According to HSE06, AlGaTe₃ (space group Imm2) (superlattice period 1 + 1) has a formation energy from the elements of -0.5 eV/atom.
According to AM05, Ru₂SiV (space group Fm3̄m) (remark: not the ground state; doubtful: it includes the strain energy of another functional's geometry) has a formation energy from the elements of -0.6 eV/atom.
According to PBEsol, Ge₂LuMn₂Ru₂ScSi₂ (space group P2) (superlattice period 2 + 2) has a formation energy from the elements of -0.6 eV/atom.
According to PET-MAD-S 1.6 (machine-learned potential), AuLiPd (space group Imma) (superlattice period 1 + 1) has an elastic-constant Debye temperature T_D of 264.4 K.
At the HSE06 level, ordered RuCoCuAl₀.₅Ga₀.₅ (space group P4mm) (superlattice period 1 + 1) (remark: doubtful) shows an atomic volume of 13 Å³/atom.
According to MACE-MPA-0 (machine-learned potential), YNiPtB2C (space group Cmme) (1 + 1 superlattice) has an incompressibility of 181 GPa.
At the r2SCAN level, Ag₂AlLaPb (space group P4/mmm) (superlattice period 2 + 2) shows a formation energy from the elements of -0.4 eV/atom.
According to r2SCAN, Nb2ZrTiSi4 (space group Pm) has a DOS near E_F (about ±0.4 eV) of 0.475 states/eV per atom.
According to PET-OMat-S (machine-learned potential), Co₂MnMoNi₄ (space group P4/mmm) (superlattice period 2 + 2) has an atomic volume of 12 Å³/atom.
According to evGW0@r2SCAN, Ba2CPNIBr (space group Pm) (2 + 2 superlattice) has a median energy of optical transitions of 8.747 eV.
At the r2SCAN level, Al₂CoCuPt (space group Pmn2₁) (superlattice period 2 + 2) shows an atomic volume of 13 Å³/atom.
At the AM05 level, IrPbSn (space group P4/nmm) (superlattice period 1 + 1) shows a reflectivity at 589 nm of 62.44 %, an optical constant n at 589 nm of 2.796, a k (589 nm) of 3.920, an optical constant n at 193 nm of 1.256 and a k (193 nm) of 2.239.
At the LDA (VWN) level, Ni₄ScZn (space group F4̄3m) shows a DOS near E_F (about ±0.4 eV) of 0.765 states/eV per atom.
According to PBEsol, GaMgZn₂ (space group C2/m) has a DOS near E_F (about ±0.4 eV) of 0.321 states/eV per atom, an isotropic shear modulus μ (Hill approximation) of 16.04 GPa, a Young's modulus E in the Hill approximation of 44.34 GPa, a max. Γ phonon freq. (computed cell) of 276.4 cm^-1, a Poisson's ratio ν_H in the Hill approximation of 0.382 and a longitudinal wave speed c_L in a polycrystal of 3.841 km s⁻¹.
According to r2SCAN, Cu₃Ni₃Ti₄ (space group Cmmm) (superlattice period 1 + 1) (remark: doubtful: it includes the strain energy of another functional's geometry) has a formation energy from the elements of -0.3 eV/atom.
According to PBEsol+U, CuNiO₂ (space group P4̄m2) (superlattice period 2 + 2) has a DOS near E_F (about ±0.4 eV) of 0.389 states/eV per atom.